Within DFT-r2SCAN, Zr₂IrCo [Cmcm] is found to have a formation energy of -0.59 eV/atom.